DFT results

cesium protactinium uranium selenide Cs4Pa3USe12 [No. 229] by r2SCAN+rVV10 -> Cs-site V_zz -0.20 ×10²¹ V/m², η of the EFG at Cs 0.01, Cs quadrupolar coupling magnitude 0.017 MHz, Cs NQR frequency ν_NQR (highest line) 0.004 MHz
Ca2Zn5Sn [Cmcm] by r2SCAN -> Sn-site V_zz -7.46 ×10²¹ V/m², η of the EFG at Sn 0.05
intermetallic V5NiRu6 [No. 71] by r2SCAN -> Ni-site V_zz 1.22 ×10²¹ V/m², η of the EFG at Ni 0.79, Ni quadrupolar coupling magnitude 4.78 MHz, Ni NQR frequency ν_NQR (highest line) 2.63 MHz
Zr3NiPdAuAl3 [No. 174] by r2SCAN -> Al-site V_zz 0.97 ×10²¹ V/m², η of the EFG at Al 0.25, Al quadrupolar coupling magnitude 3.44 MHz, Al NQR frequency ν_NQR (highest line) 1.02 MHz
rubidium yttrium iodide Rb4YI7 [No. 12] by r2SCAN+rVV10 -> Y-site V_zz 5.32 ×10²¹ V/m², η of the EFG at Y 0.47
intermetallic MgHf3Pd12 [No. 123] by r2SCAN -> Mg-site V_zz 0.22 ×10²¹ V/m², η of the EFG at Mg 0.00, Mg quadrupolar coupling magnitude 1.08 MHz, Mg NQR frequency ν_NQR (highest line) 0.324 MHz
Ba2MgSbO6 [No. 166] by r2SCAN -> Sb-site V_zz -1.05 ×10²¹ V/m², η of the EFG at Sb 0.00, Sb quadrupolar coupling magnitude 13.8 MHz, Sb NQR frequency ν_NQR (highest line) 4.14 MHz
gallium arsenate (GaAsO4) [No. 109] by r2SCAN -> Ga-site V_zz 3.75 ×10²¹ V/m², η of the EFG at Ga 0.23, Ga quadrupolar coupling magnitude 15.5 MHz, Ga NQR frequency ν_NQR (highest line) 7.82 MHz, As-site V_zz 11.6 ×10²¹ V/m², η of the EFG at As 0.02